Computed values

AgCl6InRb2 double perovskite | r²SCAN+rVV10 | volume per atom 27.6 Å³ per atom